Calculated properties

DFT (PBEsol) predicts that a neutral Pd-on-Zn antisite in Sc4Ir2PdZn [R-3m] (32-atom cell) has a DOS within ~0.4 eV of EF of 0.548 states/eV per atom.
PET-OMat-S (machine-learned potential) gives a Zn(Al) center (10-fold site) in Al₈Mn₄La [C2/m, monoclinic] (1/16 substitution) (remark: not the ground state) an energy of substitution of 0.5 eV.
hybrid DFT (HSE06) predicts that an Ir(Cu)⁰ center in CuIrSc₂ [P4/mmm, tetragonal] (32-atom supercell) has a DOS within ~0.4 eV of EF of 0.430 states/eV per atom.
PET-OMat-S (machine-learned potential) gives the Zn₅Pd₆Hf(010) surface [Cmmm, orthorhombic] (t_film = 12.0 Å) a surface formation energy of 1.1 J/m².